First-principles data

With r2SCAN meta-GGA, we obtain for Rh₂CuAl₄ (P4/mmm) an electric field gradient V_zz at Cu of 0.30 ×10²¹ V/m², a η of the EFG at Cu of 0.00, an abs(C_Q) for Cu of 1.61 MHz, a highest NQR transition frequency for Cu of 0.807 MHz, an electric field gradient V_zz at Al of 1.01 ×10²¹ V/m² and a η of the EFG at Al of 0.66.